formula & symmetry & system & functional & result \\
\hline
Lu$_8$Si$_5$C & I$\bar{4}$ & - & DFT (r2SCAN) & lowest optical phonon at the zone centre (negative if imaginary) 26.20 cm⁻¹ \\
AlPdMg$_5$ & P4/mmm & - & r2SCAN-L & volume 20.1 Å³/atom \\
D022 Ni$_3$V & - & +1.12% shear strain between [100] and [001] & DFT (r2SCAN) & mean distance to the nearest neighbour 2.467 Å; shortest distance from Ni to its first shell of neighbours 2.467 Å; longest distance from Ni to its first shell of neighbours 2.509 Å \\
Li2MgSnSe2Te2 & C2 & - & DFT (r2SCAN) & calculated band gap 1.65 eV \\
TiSi$_3$C$_4$ & Pmm2 & +0.5% biaxial strain in the (001) plane & GFN1-xTB (tight binding) & calculated smallest direct gap 1.087 eV \\
AlYLaMg & F$\bar{4}$3m & - & DFT (r2SCAN) & volume 27.1 Å³/atom \\
Mg2Al2S3Te2 & P-3m1 & -0.8% biaxial strain in the (0001) plane & optB86b-vdW & energy relative to the unstrained cell 1.126 meV/atom; mean in-plane stress, positive in tension -0.913 GPa \\
Zn$_2$SnCdTe$_4$ & I$\bar{4}$ & - & DFT-PBEsol & volume 33.1 Å³/atom \\
HfTiRuPtSb2 & Cc & +0.8% uniaxial strain along [010] & hybrid DFT (HSE06) & calculated band gap 1.53 eV \\
AgCs$_5$Br$_4$ & I4/mmm & - & PBEsol+D3(BJ) & formation energy -1.55 eV/atom \\
Nb$_2$H & C222 & - & DFT (LDA) & volume 12.5 Å³/atom \\
SnMgBr$_6$ & R$\bar{3}$ & +3% biaxial strain in the (0001) plane & DFT (r2SCAN) & lattice constant a 6.849 Å; lattice constant c 17.77 Å; density 4.296 g/cm³; mean distance to the nearest neighbour 2.657 Å; shortest distance from Sn to its first shell of neighbours 2.649 Å; longest distance from Sn to its first shell of neighbours 2.649 Å \\